We ran r²SCAN+rVV10 on OH adsorbed on bare Ti-terminated TiN(111) (intact molecule, surface coverage 1.08 nm^-2) (remark: the slab's magnetism is unchecked; the slab's magnetism is probably much exaggerated; at best metastable, as a reacted form is lower in r2SCAN+rVV10) and found that its closest bonding distance of adsorbate O to surface Ti is 2.13 Å and its largest-magnitude change in O-H bond length on adsorption (signed) is -0.012 Å.